Calculated properties

When monoclinic KTl2Fe3O6 (space group P21) is calculated with r2SCAN+rVV10, the density is 5.77 g/cm³, the energy above competing phases is 55 meV/atom and the cohesive energy is 4.60 eV/atom.

When orthorhombic SrZr2NbN5 (space group Cmc21) is calculated with DFT (r2SCAN), the magnetic moment is 0.0 μB per atom.

We ran DFT (r2SCAN) on tetragonal Be5SiB2C (space group I-4m2) and found that its shear modulus is 198 GPa and its Young's modulus is 431 GPa.

When the tetragonal Cr3Mn2 (107) surface (space group I4/mmm) is calculated with r2SCAN+rVV10, the surface energy is 2.3 J/m².